Relaxed structures from a DFT study of Ru (Fm-3m); under a constant hydrostatic pressure of 4 GPa, in tension along [111]

They can include metastable forms, forms that only their symmetry keeps from distorting, and reference structures, such as a clean host or a free molecule. Many lattices were held, and may come from another functional.

The crystal (Ru), relaxed in r2SCAN with its tensile strain held at 1% and its other strains free, under a hydrostatic pressure of 4 GPa:
{"group": "R-3m", "cell": {"a": 2.661, "c": 6.595}, "sites": [["Ru", "3a", 0, 0, 0]]}

The crystal (Ru), relaxed in r2SCAN with its tensile strain held at 2.5% and its other strains free, under a hydrostatic pressure of 4 GPa:
{"group": "R-3m", "cell": {"a": 2.654, "c": 6.693}, "sites": [["Ru", "3a", 0, 0, 0]]}

The crystal (Ru), relaxed in r2SCAN with its tensile strain held at 5% and its other strains free, under a hydrostatic pressure of 4 GPa:
{"group": "R-3m", "cell": {"a": 2.644, "c": 6.856}, "sites": [["Ru", "3a", 0, 0, 0]]}

The crystal (Ru), relaxed in r2SCAN with its tensile strain held at 7.5% and its other strains free, under a hydrostatic pressure of 4 GPa:
{"group": "R-3m", "cell": {"a": 2.635, "c": 7.02}, "sites": [["Ru", "3a", 0, 0, 0]]}

The crystal (Ru), relaxed in r2SCAN with its tensile strain held at 10% and its other strains free, under a hydrostatic pressure of 4 GPa:
{"group": "R-3m", "cell": {"a": 2.627, "c": 7.183}, "sites": [["Ru", "3a", 0, 0, 0]]}

The crystal (Ru), relaxed in r2SCAN with its tensile strain held at 12.5% and its other strains free, under a hydrostatic pressure of 4 GPa:
{"group": "R-3m", "cell": {"a": 2.619, "c": 7.346}, "sites": [["Ru", "3a", 0, 0, 0]]}

The crystal (Ru), relaxed in r2SCAN with its tensile strain held at 15% and its other strains free, under a hydrostatic pressure of 4 GPa:
{"group": "R-3m", "cell": {"a": 2.61, "c": 7.509}, "sites": [["Ru", "3a", 0, 0, 0]]}

The crystal (Ru), relaxed in r2SCAN with its tensile strain held at 17.5% and its other strains free, under a hydrostatic pressure of 4 GPa:
{"group": "R-3m", "cell": {"a": 2.602, "c": 7.673}, "sites": [["Ru", "3a", 0, 0, 0]]}

The crystal (Ru), relaxed in r2SCAN with its tensile strain held at 22.5% and its other strains free, under a hydrostatic pressure of 4 GPa:
{"group": "R-3m", "cell": {"a": 2.585, "c": 7.999}, "sites": [["Ru", "3a", 0, 0, 0]]}

The crystal (Ru), relaxed in r2SCAN with its tensile strain held at 25% and its other strains free, under a hydrostatic pressure of 4 GPa:
{"group": "R-3m", "cell": {"a": 2.576, "c": 8.162}, "sites": [["Ru", "3a", 0, 0, 0]]}

The crystal (Ru), relaxed in r2SCAN with its tensile strain held at 20% and its other strains free, under a hydrostatic pressure of 4 GPa:
{"group": "R-3m", "cell": {"a": 2.593, "c": 7.836}, "sites": [["Ru", "3a", 0, 0, 0]]}

The crystal (Ru), relaxed in PBEsol with its tensile strain held at 1% and its other strains free, under a hydrostatic pressure of 4 GPa:
{"group": "R-3m", "cell": {"a": 2.65, "c": 6.569}, "sites": [["Ru", "3a", 0, 0, 0]]}

The crystal (Ru), relaxed in PBEsol with its tensile strain held at 2.5% and its other strains free, under a hydrostatic pressure of 4 GPa:
{"group": "R-3m", "cell": {"a": 2.643, "c": 6.666}, "sites": [["Ru", "3a", 0, 0, 0]]}

The crystal (Ru), relaxed in PBEsol with its tensile strain held at 5% and its other strains free, under a hydrostatic pressure of 4 GPa:
{"group": "R-3m", "cell": {"a": 2.634, "c": 6.829}, "sites": [["Ru", "3a", 0, 0, 0]]}

The crystal (Ru), relaxed in PBEsol with its tensile strain held at 7.5% and its other strains free, under a hydrostatic pressure of 4 GPa:
{"group": "R-3m", "cell": {"a": 2.624, "c": 6.991}, "sites": [["Ru", "3a", 0, 0, 0]]}

The crystal (Ru), relaxed in PBEsol with its tensile strain held at 10% and its other strains free, under a hydrostatic pressure of 4 GPa:
{"group": "R-3m", "cell": {"a": 2.617, "c": 7.154}, "sites": [["Ru", "3a", 0, 0, 0]]}

The crystal (Ru), relaxed in PBEsol with its tensile strain held at 12.5% and its other strains free, under a hydrostatic pressure of 4 GPa:
{"group": "R-3m", "cell": {"a": 2.608, "c": 7.317}, "sites": [["Ru", "3a", 0, 0, 0]]}

The crystal (Ru), relaxed in PBEsol with its tensile strain held at 15% and its other strains free, under a hydrostatic pressure of 4 GPa:
{"group": "R-3m", "cell": {"a": 2.6, "c": 7.479}, "sites": [["Ru", "3a", 0, 0, 0]]}

The crystal (Ru), relaxed in PBEsol with its tensile strain held at 17.5% and its other strains free, under a hydrostatic pressure of 4 GPa:
{"group": "R-3m", "cell": {"a": 2.592, "c": 7.642}, "sites": [["Ru", "3a", 0, 0, 0]]}

The crystal (Ru), relaxed in PBEsol with its tensile strain held at 22.5% and its other strains free, under a hydrostatic pressure of 4 GPa:
{"group": "R-3m", "cell": {"a": 2.576, "c": 7.967}, "sites": [["Ru", "3a", 0, 0, 0]]}

The crystal (Ru), relaxed in PBEsol with its tensile strain held at 25% and its other strains free, under a hydrostatic pressure of 4 GPa:
{"group": "R-3m", "cell": {"a": 2.567, "c": 8.129}, "sites": [["Ru", "3a", 0, 0, 0]]}

The crystal (Ru), relaxed in PBEsol with its tensile strain held at 20% and its other strains free, under a hydrostatic pressure of 4 GPa:
{"group": "R-3m", "cell": {"a": 2.583, "c": 7.804}, "sites": [["Ru", "3a", 0, 0, 0]]}

The crystal (Ru), relaxed in RPBE with its tensile strain held at 1% and its other strains free, under a hydrostatic pressure of 4 GPa:
{"group": "R-3m", "cell": {"a": 2.69, "c": 6.669}, "sites": [["Ru", "3a", 0, 0, 0]]}

The crystal (Ru), relaxed in RPBE with its tensile strain held at 2.5% and its other strains free, under a hydrostatic pressure of 4 GPa:
{"group": "R-3m", "cell": {"a": 2.684, "c": 6.768}, "sites": [["Ru", "3a", 0, 0, 0]]}

The crystal (Ru), relaxed in RPBE with its tensile strain held at 5% and its other strains free, under a hydrostatic pressure of 4 GPa:
{"group": "R-3m", "cell": {"a": 2.674, "c": 6.933}, "sites": [["Ru", "3a", 0, 0, 0]]}

The crystal (Ru), relaxed in RPBE with its tensile strain held at 7.5% and its other strains free, under a hydrostatic pressure of 4 GPa:
{"group": "R-3m", "cell": {"a": 2.666, "c": 7.098}, "sites": [["Ru", "3a", 0, 0, 0]]}

The crystal (Ru), relaxed in RPBE with its tensile strain held at 10% and its other strains free, under a hydrostatic pressure of 4 GPa:
{"group": "R-3m", "cell": {"a": 2.658, "c": 7.263}, "sites": [["Ru", "3a", 0, 0, 0]]}

The crystal (Ru), relaxed in RPBE with its tensile strain held at 12.5% and its other strains free, under a hydrostatic pressure of 4 GPa:
{"group": "R-3m", "cell": {"a": 2.65, "c": 7.428}, "sites": [["Ru", "3a", 0, 0, 0]]}

The crystal (Ru), relaxed in RPBE with its tensile strain held at 15% and its other strains free, under a hydrostatic pressure of 4 GPa:
{"group": "R-3m", "cell": {"a": 2.641, "c": 7.593}, "sites": [["Ru", "3a", 0, 0, 0]]}

The crystal (Ru), relaxed in RPBE with its tensile strain held at 17.5% and its other strains free, under a hydrostatic pressure of 4 GPa:
{"group": "R-3m", "cell": {"a": 2.633, "c": 7.758}, "sites": [["Ru", "3a", 0, 0, 0]]}

The crystal (Ru), relaxed in RPBE with its tensile strain held at 22.5% and its other strains free, under a hydrostatic pressure of 4 GPa:
{"group": "R-3m", "cell": {"a": 2.617, "c": 8.088}, "sites": [["Ru", "3a", 0, 0, 0]]}

The crystal (Ru), relaxed in RPBE with its tensile strain held at 25% and its other strains free, under a hydrostatic pressure of 4 GPa:
{"group": "R-3m", "cell": {"a": 2.609, "c": 8.253}, "sites": [["Ru", "3a", 0, 0, 0]]}

The crystal (Ru), relaxed in RPBE with its tensile strain held at 20% and its other strains free, under a hydrostatic pressure of 4 GPa:
{"group": "R-3m", "cell": {"a": 2.625, "c": 7.923}, "sites": [["Ru", "3a", 0, 0, 0]]}
